Computed values

[r2SCAN meta-GGA] GeSiC (I-4m2): formation energy = 0.32 eV/atom
[DFT (PBEsol)] Au3GaSbBi (P21/m): formation energy = -0.08 eV/atom
[r2SCAN meta-GGA] As₄Ga₅InP₂ (P3m1): formation energy = -0.42 eV/atom
[r2SCAN+D3(BJ)] In₅SbTe₉ (P31m): formation energy = -0.34 eV/atom
[PET-OMat-S (machine-learned potential)] Al₂InSb₃ (Imm2): formation energy = -0.13 eV/atom
[MACE-MPA-0 (machine-learned potential)] O₈Se₃Te (C2): formation energy = -0.93 eV/atom
[PET-OMat-S (machine-learned potential)] Cd₂Mg₅S₄Se₃ (R3m): formation energy = -1.14 eV/atom
[rev-vdW-DF2] SNF3 (Pnma): formation energy = -0.83 eV/atom
[r2SCAN+rVV10] C10H8I2N2Pt (C2/c): formation energy = -0.10 eV/atom
[PET-OMAD-S+D3(BJ) (machine-learned potential)] Br₂NbS (C2) (remark: doubtful: it relaxed to a cell whose proportions differ from the given one's by over 8%): formation energy = -1.03 eV/atom
[r2SCAN+D3(BJ)] C₈H₁₀FNO (P1̄): formation energy = -0.36 eV/atom
[r2SCAN meta-GGA] FeMnSi₂Y (F222), ordered, space group F222 (remark: doubtful: it includes the strain energy of another functional's geometry): formation energy = -0.58 eV/atom